hydroxylated m-HfO2(-111) (2.3 terminal OH and 2.3 μ-OH per nm²), gain peak (mostly the C-H stretch of CH bonded to two C; the higher in wavenumber of 2 such) in the infrared difference spectrum (after less before, reacting groups only, field normal to the surface, 20 cm-1 line width) of the step OH* + aniline → NHPh* + H2O, computational cell 1.3 nm² in area
functional: r2SCAN+rVV10
remark: such values missed their lab check in r2SCAN+rVV10; the product may have lower forms
vibrational frequency in the harmonic approximation: 3182 1/cm

the gas-phase reaction SbH2Et → SbH3 + C2H4
functional: PBE0-D3(BJ)
remark: not checked against measurements
ΔH_298K for the reaction: 115.0 kJ mol⁻¹
entropy of reaction at 298 K and 1 bar: 137 J/(mol K)

OH-terminated α-cristobalite SiO2(101) bearing 4.9 single Si–OH groups per square nanometer, surface O atom (bonded to Si, and to Hf of the adsorbate; 0.4 Å below the adsorbate-free surface's top heavy atom) beside the adsorbed product of the step O-Hf(NEt2)3* → O-Hf(NEt2)(NEtCHMe)* + HNEt2 (earlier: Hf(NEt2)4 binds at O-H and loses NEt2 as HNEt2), coverage 0.61 × 10¹⁴ cm⁻²
functional: HSE06 ΔSCF on r2SCAN+rVV10 geometries
remark: its lab check passed, but had no case like this; the product may have lower forms
O 1s binding energy (referenced to the vacuum level of the adsorbate-free surface, calibrated to one measured line): 536.20 eV
binding energy offset of the oxygen 1s photoemission peak from the substrate's own peak: -1.75 eV

InAs (F-43m), in tension along [100], other stresses relaxed
functional: HSE06 on r2SCAN geometries
remark: the same calculation in r2SCAN missed its lab check; a rough estimate, from a coarse k-mesh
tensile σ_ideal (estimated at r2SCAN ε_peak): 17.0 GPa

bare Mo(110), reaction [C6H6N]* + MoOCl4 → Cl* + [C6H6N]MoOCl3* at a full inhibitor layer of aniline (bound by aniline → C6H6N* + ½ H2; 2.6 per nm²), 1.54 nm² cell
functional: optB88-vdW//r2SCAN+rVV10
remark: not checked against measurements
energy change of reaction from isolated reactants to adsorbed products: -1.70 eV

Ru (P63/mmc), randomly placed interstitial H atoms, 3.1 per 100 lattice sites, atoms at rest, averaged over directions
functional: PBEsol + Kubo-Greenwood
remark: not checked against measurements; the extrapolation to zero broadening is over 20% unsure; may be somewhat high, as the method gives the perfect crystal a resistivity too
residual electrical resistivity: 1.2 μΩ·cm
specific residual resistivity of the defects ρ0/c: 0.38 μΩ cm per % of sites

porous organosilicate glass (SiCOH) with a CH3:Si ratio of 2:3 (Si27C18O45H54 model), one Kr atom, transition-state structure in one cell's limiting constriction, whose centre lies 2.49 Å from the nearest atom of the undistorted network, shortest contact 2.95 Å from guest Kr to host H
functional: r2SCAN+rVV10
remark: the glass is a bond-switching model
net Bader charge of the krypton atom: 0.01 e
maximum atomic displacement of the glass: 1.02 Å
strain energy E_strain of the host glass: 0.05 eV

gaseous Ir(CO)2, name: dicarbonyliridium
functional: B2GP-PLYP-D3(BJ)//ωB97X-D3(BJ)
remark: not checked against measurements; includes a large, rough spin-orbit shift
electron affinity (vertical): 1.52 eV

HfO2 in the monoclinic P21/c structure, Sn content 3.12% of cation sites, uncompensated oxygen-vacancy content 1.56% of oxygen sites, σ = 0, single SQS configuration, Hf31SnO63
functional: HSE06 hybrid DFT
remark: not checked against measurements
computed E_gap (counting any defect levels): 3.65 eV

(111) rs-MgO/rs-BeO SL, 1 and 1 cation planes in turn, stress-free, space group R32
functional: r2SCAN+rVV10
remark: not checked against measurements; the rock-salt cell is probably only metastable; the structure is a saddle, not a minimum
O weight at the valence band maximum (VBM): 0.97
O-projected weight of the conduction band edge: 0.48
Be-projected weight of the conduction band edge: 0.32
Mg-projected weight of the conduction band edge: 0.21

pristine MgO(100) after adsorption of 2.8 HCl/nm², periodic surface cell, 1.41 nm² in area
functional: r2SCAN+rVV10
remark: a rebuilt layer, which a real surface needn't reach
initial mean Bader charge on lifted surface Mg with 3 bonds to added Cl: 1.74 e
mean Bader charge of lifted surface Mg bonded to 3 Cl from the added atoms, after modification: 1.71 e

EI fragmentation pathway BiF + e⁻ → Bi⁺ + F + 2e⁻ (gas phase)
functional: CCSD(T)//ωB97X-D3(BJ)
remark: not checked against measurements; an atom's spin-orbit lowering may be too small
thermochemical reaction threshold ΔE(0 K): 11.16 eV

amorphous In-Ga-Zn oxide (In:Ga:Zn = 4:2:3), O atom (neighbours Ga at 1.86 Å (which has 4 O), Ga at 1.87 Å (4 O), In at 2.18 Å (6 O)), defect-free, quenched sample 3
functional: HSE06 ΔSCF on r2SCAN geometries
remark: not checked against measurements; a learned potential made the glass
ΔBE(O 1s) relative to the O mean in the defect-free film: 0.27 eV

Ge–O bond-breaking reaction in the etching of SiGe oxide by aqueous HF with H3O⁺, modeled by the Ge(OH)3-OSi(OH)3 cluster, associative reaction path, 1 M etchant as a preformed complex, 3 added explicit waters
functional: r2SCAN-D4/SMD//B3LYP-D4
remark: this method missed its lab check
activation free energy at 25 °C (largest rise from the reactants or any earlier minimum): 26.1 kJ mol⁻¹
lg(k/s⁻¹) per bond from Eyring theory at 25 °C and c(preassociated etchant) = 1 mol/L: 8.2

cyclo[CH(SiI)CHCHCHCH]_ads → Cp_ads + SiI_ads on IrSi(011) (Si termination, b < a < c)
functional: optB88-vdW//rev-vdW-DF2
remark: the same calculation in rev-vdW-DF2 missed its lab check; no saddle, as the path falls straight to the products; further bonds break past the saddle
forward barrier on the proposed reaction coordinate, measured from the adsorbed reactant: 0.42 eV

the reaction Ni(PF3)4(g) + 2 SiHCl3(g) + 2 H2(g) → NiSi2(s) + 4 PF3(g) + 6 HCl(g)
functional: CCSD(T) with measured sublimation enthalpies and rev-vdW-DF2's formation energy of the solid
heat of reaction at 298 K (ΔH): 5.04 eV